Formula  Symmetry  System  Method  Remark  Result
(101)-oriented α-cristobalite SiO2 with a single-silanol surface concentration of 4.9 × 10¹⁴ cm⁻²  -  C atom (in C12H21O5Ti; bonded to 3 H and O; one of 2 alike) of the adsorbed product of the step O-Ti(C5Me5)(OMe)2* + O3 → O-Ti(OMe)2(C5Me5O3)* (earlier: Ti(C5Me5)(OMe)3 binds at O-H and loses OMe as MeOH), adsorbate coverage of 0.61 per nm²  r2SCAN ΔSCF on r2SCAN+rVV10 geometries  not checked against measurements; the product may have lower forms  core-level C 1s binding-energy shift (relative to C bonded to 3 H and O in gaseous Ti(C5Me5)(OMe)3) 0.38 eV; initial-state part of the C 1s shift (relative to C bonded to 3 H and O in gaseous Ti(C5Me5)(OMe)3) 0.96 eV; final-state (screening) part of the C 1s shift (relative to C bonded to 3 H and O in gaseous Ti(C5Me5)(OMe)3) -0.58 eV
α-GaN  -  boron-tin pair (B_Ga–Sn_Ga), charge +1, atom: N with 1 B at 1.69 Å, 2 Ga at 2.02 to 2.03 Å and 1 Sn at 2.08 Å, 1.7 Å from the defect  DFT-r2SCAN  -  ground-state Bader charge of N -1.68 e; change in N Bader charge relative to the perfect crystal -0.07 e
polar orthorhombic (Pca21) Hf0.5Zr0.5O2 with Gd on 12.5% of the cation sites and compensating vacancies on 3.12% of the O sites  -  clamped to the polar phase's (111) plane at +2% biaxial strain, in its own lowest orientation, one quasi-random Hf14Zr14Gd4O62 cell  r2SCAN+rVV10  the best-oriented polar phase is strongly distorted  effective coordination number of gadolinium 6.7; mean bond length of gadolinium atoms 2.330 angstrom; effective coordination number of hafnium 6.4; mean bond length of hafnium atoms 2.133 angstrom; effective coordination number of zirconium 6.4; mean bond length of zirconium atoms 2.147 angstrom
Al3Ti  I4/mmm  disorder due to antisite defects, D0₂₂, long-range order parameter S = 0.89 (S = 1 fully ordered, S = 0 random), ferromagnetic starting moments  DFT-PBEsol  relaxed without spin  shortest Ti–Ti distance 2.72 angstrom; minimum Ti–Al nearest-neighbor distance 2.66 angstrom; shortest Al–Al distance 2.67 angstrom